With DD-RSH-CAM, we obtain for As at the Zr position (AsZr) in orthorhombic ordered Hf0.5Zr0.5O2 [Cmmm, No. 65] a dNN(As–O) at q = +1 of 1.85 Å, an off-centre displacement of the As atom at charge +1 of 0.00 Å, a dNN(As–O) at q = -1 of 1.83 Å and an off-centre displacement of the As atom at charge -1 of 0.32 Å. With DFT-r2SCAN, we obtain for an interstitial As atom (As_i) in rutile germanium(IV) oxide a dNN(As–O) at q = +3 of 1.74 Å and a dNN(As–O) at q = +1 of 1.88 Å. With DFT-r2SCAN, we obtain for As at the Zn position (AsZn) in orthorhombic ordered Mg0.5Zn0.5O [Pmc2_1, No. 26] (an ordered alloy) a dNN(As–O) at q = +3 of 1.72 Å, an off-centre displacement of the As atom at charge +3 of 0.02 Å, a dNN(As–O) at q = +1 of 1.83 Å and an off-centre displacement of the As atom at charge +1 of 0.04 Å. With DD-RSH-CAM, we obtain for As at the O position (AsO) in alpha-aluminum(III) oxide a dNN(As–O) at q = +5 of 1.69 Å, an off-centre displacement of the As atom at charge +5 of 1.19 Å, a dNN(As–O) at q = +3 of 1.78 Å, an off-centre displacement of the As atom at charge +3 of 1.21 Å, a dNN(As–O) at q = +1 of 1.94 Å and an off-centre displacement of the As atom at charge +1 of 0.68 Å. With DFT-r2SCAN, we obtain for As on O's site in Dy2O3 [Ia-3] a dNN(As–O) at q = +5 of 1.78 Å, an off-centre displacement of the As atom at charge +5 of 2.23 Å, a dNN(As–O) at q = +3 of 1.86 Å, an off-centre displacement of the As atom at charge +3 of 2.18 Å, a dNN(As–O) at q = +1 of 1.92 Å and an off-centre displacement of the As atom at charge +1 of 1.36 Å. Calculations on As at the O position (AsO) in rhombohedral IGZO [R3m, No. 160] (on the 3a site with 1 Ga + 3 Zn neighbours at a mean 1.98 Å) with DD-RSH-CAM (remark: this charge state isn't settled) yield a dNN(As–O) at q = +5 of 1.78 Å, an off-centre displacement of the As atom at charge +5 of 1.83 Å, a dNN(As–Ga) at q = 0 of 2.33 Å, an off-centre displacement of the As atom at charge 0 of 0.22 Å, a dNN(As–Zn) at q = -1 of 2.28 Å and an off-centre displacement of the As atom at charge -1 of 0.25 Å. Calculations on an interstitial As atom (As_i) in tetragonal perovskite barium metatitanate with DFT-HSE06 (remark: the perfect host is probably unstable at 0 K) yield a dNN(As–O) at q = +5 of 1.72 Å, a dNN(As–O) at q = +4 of 1.80 Å, a dNN(As–O) at q = +3 of 1.88 Å and a dNN(As–O) at q = -1 of 1.76 Å. Calculations on As on Zr's site in ZrO2 [Pca21] with DFT-r2SCAN yield a dNN(As–O) at q = +1 of 1.80 Å, an off-centre displacement of the As atom at charge +1 of 0.29 Å, a dNN(As–O) at q = -1 of 1.84 Å and an off-centre displacement of the As atom at charge -1 of 0.37 Å. With DD-RSH-CAM, we obtain for As on O's site in ZrSiO4 [I41/amd] a dNN(As–O) at q = +5 of 1.76 Å, an off-centre displacement of the As atom at charge +5 of 1.45 Å, a dNN(As–O) at q = +3 of 1.80 Å, an off-centre displacement of the As atom at charge +3 of 1.19 Å, a dNN(As–O) at q = +1 of 1.89 Å and an off-centre displacement of the As atom at charge +1 of 0.82 Å. Calculations on As at the Nb position (AsNb) in ferroelectric lithium metaniobate with DD-RSH-CAM yield a dNN(As–O) at q = -2 of 1.79 Å and an off-centre displacement of the As atom at charge -2 of 0.25 Å. With DFT-r2SCAN, we obtain for As at the O position (AsO) in Y3Al5O12 garnet a dNN(As–O) at q = +5 of 1.80 Å, an off-centre displacement of the As atom at charge +5 of 1.24 Å, a dNN(As–O) at q = +4 of 1.84 Å, an off-centre displacement of the As atom at charge +4 of 1.31 Å, a dNN(As–O) at q = +3 of 1.92 Å and an off-centre displacement of the As atom at charge +3 of 1.34 Å. With DFT-r2SCAN, we obtain for an interstitial As atom (As_i) in rutile tin(IV) oxide [P4_2/mnm, No. 136] a dNN(As–O) at q = +5 of 1.79 Å.